Simulation summary

With DFT (PBEsol), we obtain for Sc4YN5 (110) [I4/m] (15.3 Å thin film) an electron affinity χ of 3.65 eV.
Calculations on wurtzite GaAs (10-10) [P6_3mc] (10.6 Å thin film) with DFT (PBE) yield an electron affinity χ of 4.06 eV. As measured, GaAs (zincblende, F-43m) has an electron affinity of 4.05 eV (298 K).